Computed values

Task: estimate the PBEsol result for GaAl2PAs2 (P3m1).
Answer: mean electron effective mass 0.33 electron masses

Task: estimate the SCAN result for cubic strontium difluoride.
Answer: mean electron effective mass 0.52 electron masses